Calculated properties

- WMoCr (space group P3m1, No. 156): PBEsol (remark: without LO-TO splitting) highest optical phonon frequency at Γ 279 cm^-1
- Fe6Co, (11-20) thin film, around 10 Å thick, {321} surface in the parent cubic setting, substitutional Al on the outermost Fe sites: r2SCAN work function Φ 4.5 eV
- BaCa3Mg4P4H4 (space group I4mm): vdW-DF3-opt2 (remark: doubtful: it includes the strain energy of another functional's geometry) mixing energy relative to BaMgPH and CaMgPH in the P4/nmm structure 13.17 meV per atom
- KAgC2 (space group P4/mmm, No. 123), neutral interstitial K, 32 atoms per supercell, pure elements as reference: LDA (remark: doubtful: it includes the strain energy of another functional's geometry) energy of formation -0.5 eV